Calculated properties

W (Pm-3n), -1.5% biaxial strain parallel to (001) by GFN1-xTB (tight binding) -> energy relative to the unstrained structure 18.67 meV atom⁻¹, average of the two in-plane principal stresses (tension taken as positive) -11.91 GPa
ordered Si0.5Ge0.5 (Pmma), +4.5% biaxial strain parallel to (010) by GFN1-xTB (tight binding) -> energy relative to the unstrained structure 39.00 meV atom⁻¹, average of the two in-plane principal stresses (tension taken as positive) 5.527 GPa
M-fergusonite LuNbO4, uniaxial [100] strain of +2.4% by MACE-MPA-0+D3(BJ) (machine-learned potential) -> energy relative to the unstrained structure 3.353 meV atom⁻¹, uniaxial stress (+ tensile, − compressive) 3.339 GPa
Mg3Pb4S7 (R-3m), +2.25% [0001] uniaxial strain, lateral dimensions fixed by r²SCAN -> energy relative to the unstrained structure 4.162 meV atom⁻¹, uniaxial stress (+ tensile, − compressive) 2.577 GPa
Ga5AlN6 (Cmmm), +1% biaxial strain in the (001) plane by MS-B86bl -> energy relative to the unstrained structure 2.221 meV atom⁻¹, average of the two in-plane principal stresses (tension taken as positive) 3.378 GPa
ordered Ge0.25Si0.75 (P3m1), -1.2% biaxial strain parallel to (0001) by Tersoff (force field) -> energy relative to the unstrained structure 3.923 meV atom⁻¹, average of the two in-plane principal stresses (tension taken as positive) -2.574 GPa
NaZn2GaO4 (I-42m), +2% equibiaxial strain in (110), other strain components zero by r²SCAN -> energy relative to the unstrained structure 7.757 meV atom⁻¹, average of the two in-plane principal stresses (tension taken as positive) 4.903 GPa
RuAl2 (Fddd), uniaxial [010] strain of +1.5% by r²SCAN -> energy relative to the unstrained structure 2.941 meV atom⁻¹, uniaxial stress (+ tensile, − compressive) 4.484 GPa